DFT results

## TiV$_8$W$_3$ (P3m1, no. 156), (0001) surface plane
r2SCAN results
remark: on the Ti side of (0001), with the saddle 0.91 eV below the gas
r2SCAN activation energy for H$_2$O dissociation from the gas phase: 0.00 eV

## Hf2Ni2Pd (P4/mbm), (001) surface
r2SCAN results
remark: on the Hf side of (001)
r2SCAN activation energy for H$_2$O dissociation from the gas phase: 0.00 eV

## Ta$_5$GeSi$_2$ (I4/mcm, no. 140), (112) surface plane
r2SCAN results
remark: on the Ta2Si side of (112), with the saddle 0.84 eV below the gas
r2SCAN activation energy for H$_2$O dissociation from the gas phase: 0.00 eV

## Nb$_{14}$S$_5$ (Pnma, no. 62), (100) surface plane
r2SCAN results
remark: on (100), with the saddle 0.70 eV below the gas
r2SCAN activation energy for H$_2$O dissociation from the gas phase: 0.00 eV

## Dy$_4$AsTe$_3$ (Cmmm, no. 65), (201) surface plane
r2SCAN results
remark: on (201), with the saddle 0.13 eV below the gas
r2SCAN activation energy for H$_2$O dissociation from the gas phase: 0.00 eV

## Hf$_2$CN (R$\bar{3}$m, no. 166), (10$\bar{1}$4) surface plane
r2SCAN results
remark: on (10−14), with the saddle 0.53 eV below the gas
r2SCAN activation energy for H$_2$O dissociation from the gas phase: 0.00 eV

## Hf$_2$ZrAlN (Cmcm, no. 63), (130) surface plane
r2SCAN results
remark: on (130), with the saddle 0.66 eV below the gas
r2SCAN activation energy for H$_2$O dissociation from the gas phase: 0.00 eV

## Sm$_2$Cu$_2$Tl (P4/mbm, no. 127), (201) surface plane
r2SCAN results
remark: on (201)
r2SCAN activation energy for H$_2$O dissociation from the gas phase: 0.00 eV

## Ti2TaTl (P4/mmm), (001) surface
r2SCAN results
remark: on the Ti side of (001), with the saddle 0.69 eV below the gas
r2SCAN activation energy for H$_2$O dissociation from the gas phase: 0.00 eV

## MgAg4In (C2/m), (100) surface
r2SCAN results
remark: on (100), O next to Mg, H to Ag
r2SCAN activation energy for H$_2$O dissociation from the gas phase: 0.37 eV
r2SCAN E$_{act}$ for H$_2$O_ads dissociation: 1.05 eV
energy of the H$_2$O dissociation transition state with the r2SCAN functional: 0.37 eV

## BaCdSn$_3$ (I4mm, no. 107), (112) surface plane
r2SCAN results
remark: on the Cd side of (112), O next to Ba, H to Ba and Sn
r2SCAN activation energy for H$_2$O dissociation from the gas phase: 0.34 eV
r2SCAN E$_{act}$ for H$_2$O_ads dissociation: 0.99 eV
energy of the H$_2$O dissociation transition state with the r2SCAN functional: 0.339 eV

## Nb$_5$Co (Cmmm, no. 65), (010) surface plane
r2SCAN results
remark: on the NbCo side of (010), with the saddle 0.74 eV below the gas
r2SCAN activation energy for H$_2$O dissociation from the gas phase: 0.00 eV

## Ti2WGa (P4/mmm), (001) surface
r2SCAN results
remark: on the Ti side of (001), with the saddle 0.64 eV below the gas
r2SCAN activation energy for H$_2$O dissociation from the gas phase: 0.00 eV

## LiIr$_4$Al$_3$ (I4/mmm, no. 139), (001) surface plane
r2SCAN results
remark: on the LiAl side of (001), with the saddle 0.20 eV below the gas
r2SCAN activation energy for H$_2$O dissociation from the gas phase: 0.00 eV

## Zr$_2$SnN (P6$_3$/mmc, no. 194), (0001) surface plane
the study of a molecule's splitting in DFT (r2SCAN, on a path from the gas that only a learned potential relaxed) results
remark: on the Zr side of (0001)
r2SCAN activation energy for H$_2$O dissociation from the gas phase: 0.00 eV

## ZrTa$_3$B$_4$ (Pmm2, no. 25), (001) surface plane
r2SCAN results
remark: on the Ta side of (001), with the saddle 1.01 eV below the gas
r2SCAN activation energy for H$_2$O dissociation from the gas phase: 0.00 eV